| compound | case | method | remark | result |
|---|---|---|---|---|
| Ru(0001) (clean surface) | dichlorobis(cyclopentadienyl)hafnium adsorbed on a full inhibitor layer of acetic acid (bound by AcOH → C2H3O2* + ½ H2; 7.6 per nm²), surface cell area 1.57 nm² | r2SCAN+rVV10 | - | shortest chlorine–hydrogen distance, from the molecule to an inhibitor 2.95 angstrom; height of the precursor Hf atom above the topmost heavy atom of the undisturbed layer 4.3 angstrom; net charge of the adsorbed molecule by Bader charge analysis 0.00 e |
| bare TiN(100) surface | MoCl5 adsorbed on a full inhibitor layer of butylphosphonic acid (bound by BuPO3H2 → PC4H10O3* + ½ H2; 5.6 per nm²), surface cell area 1.78 nm² | r2SCAN+rVV10 | the adsorbed precursor is ionized, so this holds only at about one per cell | shortest chlorine–hydrogen distance, from the molecule to an inhibitor 2.61 angstrom; height of the precursor Mo atom above the topmost heavy atom of the undisturbed layer 2.7 angstrom; net charge of the adsorbed molecule by Bader charge analysis -0.63 e |
| amorphous HfO$_2$ surface bearing 6.7 OH groups per nm² | MoCl5 adsorbed on a full inhibitor layer of ethanol (bound by EtOH + OH* → C2H5O* + H2O; 5.9 per nm²), surface cell area 1.19 nm² | r2SCAN+rVV10 | one patch of a glass that a learned potential made | shortest chlorine–hydrogen distance, from the molecule to an inhibitor 2.65 angstrom; height of the precursor Mo atom above the topmost heavy atom of the undisturbed layer -0.1 angstrom; net charge of the adsorbed molecule by Bader charge analysis -0.19 e |
| Mo(110) (clean surface) | MoCl5 adsorbed on a full inhibitor layer of p-toluidine (bound by toluidine → C7H8N* + ½ H2; 2.0 per nm²), surface cell area 1.54 nm² | r2SCAN+rVV10 | the adsorbed precursor is ionized, so this holds only at about one per cell | shortest chlorine–hydrogen distance, from the molecule to an inhibitor 2.23 angstrom; height of the precursor Mo atom above the topmost heavy atom of the undisturbed layer 3.1 angstrom; net charge of the adsorbed molecule by Bader charge analysis -1.06 e |
| W(110) (clean surface) | MoCl5 adsorbed on a full inhibitor layer of butylphosphonic acid (bound by BuPO3H2 → PC4H10O3* + ½ H2; 5.4 per nm²), less one molecule per cell,, surface cell area 1.48 nm² | r2SCAN+rVV10 | the adsorbed precursor is ionized, so this holds only at about one per cell; the reference layer relaxed to a lower form | shortest chlorine–hydrogen distance, from the molecule to an inhibitor 2.48 angstrom; height of the precursor Mo atom above the topmost heavy atom of the undisturbed layer 1.0 angstrom; net charge of the adsorbed molecule by Bader charge analysis -0.86 e |